First-principles data

Crystal, Space group, Theory, Remark, ΔHf [eV per atom]
YCr2Si2, I4/mmm, SCAN, doubtful: it includes the strain energy of another functional's geometry, -0.64
tetragonal NiAuCuIn, "P4222, #93", optB88-vdW, doubtful: it includes the strain energy of another functional's geometry, -0.02